Calculations on ordered Hf0.5Zr1.5Bi (Cmmm) with r2SCAN yield a states at Fermi level with spin-orbit coupling of 0.69 per eV per atom. Calculations on Th2Ru2Pb (Cmmm) with r2SCAN yield a states at Fermi level with spin-orbit coupling of 0.52 per eV per atom. With r2SCAN, we obtain for La3Pt2Si3 (Cmcm) a states at Fermi level with spin-orbit coupling of 0.38 per eV per atom and a cohesive energy with spin-orbit coupling of 5.59 eV/atom. With r2SCAN, we obtain for ordered Zr0.2Ti0.8Ir (P4/mmm) a states at Fermi level with spin-orbit coupling of 0.72 per eV per atom and a cohesive energy with spin-orbit coupling of 6.54 eV/atom.